Compound, Space group, Theory, Heat of formation [eV per atom], measured
Zn2GaSe3Br, P1, r2SCAN+rVV10, -0.81, -
1T-Gd₂CBr₂, -, r2SCAN+rVV10, -1.46, -
Li-Ni-Ga compound LiNiGa₂, "Fm-3m, No. 225", r2SCAN+rVV10, -0.39, -
thorium boride (ThB₆), "Pm-3m, No. 221", DFT-r2SCAN, -0.53, "formation enthalpy = -228 kJ/mol (cubic, 298 K)"
Li-Zr-Bi compound LiZrBi, "P4/nmm, No. 129", r2SCAN+rVV10, -0.39, -
La-Pb compound La₃Pb, "Pm-3m, No. 221", DFT-PBE, -0.38, -
Pd-Zr-Ga compound Pd₂ZrGa, "Fm-3m, No. 225", DFT-r2SCAN, -0.75, -
ordered AlGe₀.₅Si₀.₅Se₃, "P1, No. 1", r2SCAN+rVV10, -0.63, -